Calculations on the gas-phase dissociative ionization e⁻ + SiF2(OSiMe3) → SiF2 + OSiMe3⁺ (rearranged) + 2 e⁻ with ωB97M-V//ωB97X-D3(BJ) (remark: not checked against measurements) yield a thermochemical threshold energy at 0 K of 9.43 eV.
With DD-PBE0, we obtain for one N atom replacing one O atom in amorphous In-Ga-Zn oxide (In:Ga:Zn atomic ratio 1:4:1) (O site, d(O–Ga) = 1.82, 2.03, 2.18 Å and d(O–In) = 2.34 Å in the defect-free cell) (remark: a learned potential made the glass; not checked against measurements, and a related check on crystals missed; one site in one model) a reaction energy of filling the O vacancy (negative if favourable) (from ½N2, charge 0 when empty and -1 when filled, Fermi level at the conduction band minimum) of -1.20 eV and a reaction energy of filling the O vacancy (negative if favourable) (from ½N2, charge +2 when empty and -1 when filled, Fermi level at the conduction band minimum) of -2.75 eV.
With r2SCAN+rVV10, we obtain for wurtzite Al0.75Sc0.25N co-doped with Zn (8.33% of cation sites) and Zr (8.33% of cation sites) (zero external stress, random alloy modelled by one Al28Sc12Zr4Zn4N48 SQS) a static permittivity perpendicular to c (at fixed strain) of 10.06 and a static permittivity along c (at fixed strain) of 14.34.
With r²SCAN, we obtain for the In2S3 analogue of monolayer α-In2Se3 (biaxial strain ε = -4%, uniform polarization switching, fixed cell) (remark: not checked against measurements; rough) a barrier out of a deeper well on the path of 109 meV per 5-atom cell.
With HSE06+D3(BJ)//r2SCAN+rVV10, we obtain for Al_4 cluster on the clean GaN(10-10) surface (putative global minimum, unreacted with the surface) (remark: the same calculation in r2SCAN+rVV10 missed its lab check; the program warned about an electronic state) a binding energy per atom against isolated adatoms (positive if bound) of 0.63 eV, a binding energy per atom against free atoms (positive if bound) of 3.67 eV and an energy to split into adsorbed clusters of 2 and 2 atoms of 1.18 eV.
Calculations on adsorbed HNiPr2 on bare Cu(111) (non-dissociative adsorption, θ = 1.14 nm⁻²) with rev-vdW-DF2 yield a shortest bond from adsorbate N to surface Cu of 2.24 Å.
With r2SCAN+rVV10, we obtain for NH2 adsorbed on amorphous SiO2 with 4.1 OH per nm² (coverage 0.69 per nm², intact) (remark: one small patch, and a learned potential made the glass; the surface is metastable, as it has a lower form) a shortest hydrogen bond (O-H···N, from the surface's H to the acceptor) of 1.67 Å and a largest change in N-H bond length on adsorption of -0.004 Å.
Calculations on a 6-atom Pt cluster on bare ZrN(100) (unreacted with the surface) with r2SCAN+rVV10 (remark: this method missed its lab check; a larger cell may hold a lower, longer shape; the program warned about an electronic state) yield an energy of the heaped or upright form less the flat-lying form of 0.90 eV.
With HSE06, we obtain for single hydrogen atom at an oxygen vacancy site in amorphous In-Ga-Zn oxide, cation ratio In:Ga:Zn = 1:1:2 (mean over 6 sites with 1 In + 1 Ga + 2 Zn around the site) (remark: a learned potential made the glass; not checked against measurements) a lowest single-hop barrier (charge +1, from H on metal to a hydroxyl) of 1.22 eV.
With HISS, we obtain for an O vacancy with added 2 H near the interface of amorphous Al2O3 on amorphous In3GaZn2O8 (2.6 Å into the amorphous In3GaZn2O8 from interface 1) (remark: one site in one model; the defect moves or rebonds away from this site; a lower structure may be missing; the passivant doesn't stay bonded at the defect; an unsure charge correction; not checked against measurements) a passivation reaction energy (negative if exothermic) exchanging atoms with H2 molecules (Fermi level at mid-gap of amorphous In3GaZn2O8) of -3.44 eV.
Calculations on MoOF4 + SiH4 → MoO(SiH3)F3 + HF (silylation, gas phase) with transition-state theory with Eckart tunneling on PBE0-D3(BJ)//ωB97X-D3(BJ) (ωB97X-V for some structures) (remark: not checked against measurements) yield a log10 of the rate constant in cm³ molecule⁻¹ s⁻¹ (100 °C, high-pressure limit) of -36.3, a log10 of the rate constant in cm³ molecule⁻¹ s⁻¹ (200 °C, high-pressure limit) of -31.4, a log10 of the rate constant in cm³ molecule⁻¹ s⁻¹ (300 °C, high-pressure limit) of -28.0 and a log10 of the rate constant in cm³ molecule⁻¹ s⁻¹ (400 °C, high-pressure limit) of -25.6.
With HSE06, we obtain for the complex formed by a substitutional Ge impurity and a substitutional Zn impurity in diamond cubic Si (charge -1, spin 1/2, about Cs symmetry, nucleus: Si with 4 Si at 2.35 to 2.36 Å, 5.97 Å from the atom with the most spin) (remark: sensitive to the k-mesh; the isotropic part lacks core polarization) an isotropic ²⁹Si hyperfine coupling a of -10.6 MHz and an axial ²⁹Si hyperfine coupling b (A∥ = a + 2b) of -3.49 MHz.
With r2SCAN-D4//ωB97X-D3(BJ), we obtain for the gas-phase dissociation MoO(NMe2)2 → Mo(NMe2)2 + O (remark: not checked against measurements) a bond dissociation energy at 0 K of 6.79 eV.
With r²SCAN, we obtain for substitutional Pt on the Ta site in amorphous TaN (mean across local environments, one per site) (remark: not checked against measurements; a learned potential made the glass) a substitution energy (against bulk Pt and bulk Ta) of 2.75 eV.
Calculations on a self-supporting film (orientation (010), thickness 1.84 nm) of NiSi in No. 62 (11 atomic planes, ordered array of 3.5 F adatoms per nm² on the upper surface, at 300 K, current flow in the [100] direction, resolved by projecting onto atom-centered spheres) with r²SCAN yield a share of the ballistic conductance (layer 6 from the top, Ni/Si) of 8.8 %, a share of the ballistic conductance (layer 7 from the top, Ni/Si) of 8.8 %, a share of the ballistic conductance (layer 8 from the top, Ni/Si) of 8.6 %, a share of the ballistic conductance (layer 9 from the top, Ni/Si) of 8.5 %, a share of the ballistic conductance (layer 10 from the top, Ni/Si) of 9.2 % and a share of the ballistic conductance (layer 11 from the top, Ni/Si) of 12.2 %.
With r2SCAN+rVV10, we obtain for P42/nmc tetragonal Hf0.5Zr0.5O2, Dy on 12.5% of cation sites, compensating O vacancies on 3.12% of O sites (zero external stress, random alloy modelled by one Hf14Zr14Dy4O62 SQS) (remark: not checked against measurements; the tetragonal cell is distorted, and is tetragonal only on average; nearer to cubic than to tetragonal; 4f levels left out) a calculated band gap (counting any defect levels) of 4.4 eV.
Calculations on the gas-phase reaction MoCl5 + HOSiH2OSiH2OH → Mo(OSiH2OSiH2OH)Cl4 + HCl (path: proton relay through the neighboring OH; second reactant: a molecular model of a pair of neighbouring silanols; surface modeled: silica) with transition-state theory with Eckart tunneling on r2SCAN-D4//ωB97X-D3(BJ) (remark: not checked against measurements; the direct proton transfer may be lower; overstated, as the saddle lies below the reactants) yield a log10 of the rate constant in cm³ molecule⁻¹ s⁻¹ (100 °C, high-pressure limit) of -15.1, a log10 of the rate constant in cm³ molecule⁻¹ s⁻¹ (200 °C, high-pressure limit) of -15.6, a log10 of the rate constant in cm³ molecule⁻¹ s⁻¹ (300 °C, high-pressure limit) of -15.8 and a log10 of the rate constant in cm³ molecule⁻¹ s⁻¹ (400 °C, high-pressure limit) of -16.0.
Calculations on B at the (21-31) twin boundary in hcp Ru (interstitial, 3.21 solute atoms per nm²) with r²SCAN yield a shortest B-Ru distance of 2.11 Å, a Bader charge of the B solute of -0.18 e and an expansion normal to the boundary, relative to the clean one of 0.15 Å.
With PBE0-D3(BJ) on r2SCAN+rVV10 geometries, we obtain for one NH3 molecule in P-doped silica glass (PSG, atomic P/Si = 1/8, Si32P4O74 supercell) (lowest-energy interstitial site of one cell, centre 2.05 Å from the nearest pristine host atom, shortest contact with the host N···Si 1.99 Å) (remark: not checked against measurements; the glass is a bond-switching model) a solution energy (from the free gas, negative if bound) of -0.73 eV.
Calculations on an intermediate of the gas-phase oxidative addition Rh(C2H4)Cp + H2 → RhH2(C2H4)Cp (singlet, with both the reactant and the product bonds) with ωB97X-D3(BJ) yield an entropy at 298 K and 1 bar relative to the separated reactants of -124.4 J/(mol K) and a total Hirshfeld charge on the first reactant's atoms of 0.02 e.
Calculations on Sb on N's site in beta-Si3N4 in P63/m (charge 0, on the N site with 3 Si at 1.73 to 1.74 Å) with r²SCAN (remark: such values missed their lab check; the frozen core may make Si's shifts 10 to 20% too large) yield an initial-state Si 2p binding-energy shift from the perfect crystal (mean over 2 atoms 2.1 Å from the defect's centre) of -0.45 eV, an initial-state Si 2p binding-energy shift from the perfect crystal (one atom 2.2 Å from the defect's centre) of -0.14 eV, an initial-state Si 2p binding-energy shift from the perfect crystal (one atom 3.1 Å from the defect's centre) of 0.20 eV, an initial-state Si 2p binding-energy shift from the perfect crystal (one atom 3.7 Å from the defect's centre) of 0.17 eV and an initial-state Si 2p binding-energy shift from the perfect crystal (one atom 4.3 Å from the defect's centre) of -0.20 eV.
With PBEsol, we obtain for the band of the bend of GeH bonded to three Ge (24 modes per cell) on Ge(110):H with one H on every atop site (cell covering 1.4 square nanometres) a harmonic wavenumber (intensity-weighted mean) of 541 cm-1.
Calculations on solution-phase Si–Br scission by HF (halogen-etched silicon model cluster Si(SiH3)3–Br, water as solvent) (no further explicit waters, etchant at 1 mol/L, direct path with no adduct) with PBE0-D3(BJ)/SMD//B3LYP-D4 (remark: this method missed its lab check) yield a Gibbs energy barrier at 25 °C (largest rise from the reactants or any minimum reached first) of 153.2 kJ/mol and a log10 of the Eyring rate per bond in s⁻¹ (25 °C, 1 mol/L of etchant) of -14.1.
Calculations on a stack of Al2O3 on 4H-SiC(0001) (interface 2, the C face, (000-1), of 4H-SiC against Al2O3) with r²SCAN (remark: one small model of the interface; the same calculation in HSE06 missed its lab check) yield a valence band offset (VBM of 4H-SiC less that of amorphous Al2O3) of 2.01 eV and a conduction band offset (CBM of amorphous Al2O3 less that of 4H-SiC) of -0.24 eV.